First-principles data

When a Si atom (bonded to H and 3 Cl, and to O of the surface) of intact adsorbed SiHCl3 on bare (1̄11) surface of monoclinic ZrO₂ (0.75 nm⁻² coverage) is calculated with HSE06 ΔSCF on r2SCAN+rVV10 geometries (remark: not checked against measurements; at best metastable, as a reacted form is lower), the Si 2p3/2 BE relative to that of Si coordinated to H and 3 Cl in SiHCl₃ vapor is -1.43 eV.
We ran r2SCAN ΔSCF on r2SCAN+rVV10 geometries on a Si atom (in Cl5Si2; bonded to 2 Cl and Si, and to Al of the surface) of reacted Si2Cl6 (split into Cl5Si2 (on Al) and Cl (on Al)) on Al(111) (clean surface) (0.91 nm⁻² coverage) (remark: not checked against measurements; other products may be lower) and found that its EB(Si 2p3/2) + Φ(adsorbate-free surface) − EB(Si 2p3/2, Si bonded to 3 Cl and Si in Si₂Cl₆ gas) is -4.07 eV, its silicon 2p3/2 binding energy shift excluding final-state relaxation (measured from Si with 3 Cl and one Si as bonded neighbours in Si₂Cl₆ vapour, aligned to the vacuum level by adding the adsorbate-free work function) is -1.59 eV and its core-hole relaxation part of the work-function-corrected ΔEB(Si 2p3/2) w.r.t. Si attached to 3 Cl and Si in gas-phase Si₂Cl₆ (adsorbate-free surface's φ added) is -2.48 eV.
When a Si atom (in Cl5Si2; bonded to 3 Cl and Si) of the adsorbed product of the step O-H* + Si2Cl6 → O-Si(SiCl3)Cl2* + HCl (SiCl3 = trichlorosilyl) on Si0.5Ge0.5(100), with OH on each dimer's Si and H on its Ge, on alternate sides of the row (coverage 0.82 per nm²) is calculated with PBEsol ΔSCF on r2SCAN+rVV10 geometries (remark: not checked against measurements; one random arrangement of the alloy; the product may have lower forms), the ΔBE(Si 2p3/2) vs. Si bonded to 3 Cl and Si in Si₂Cl₆(g) is -1.46 eV.
We ran RPBE ΔSCF on r2SCAN+rVV10 geometries on a Si atom (bonded to 4 W of the surface) of reacted SiH2 (split into Si (on W) and 2 × H (on W)) on W(110) (clean surface) (0.88 nm⁻² coverage) (remark: not checked against measurements; other products may be lower) and found that its work-function-corrected Si 2p3/2 binding energy shift vs. Si with 2 bonded H neighbours in SiH₂ vapour (Φ of the adsorbate-free surface added) is -5.37 eV.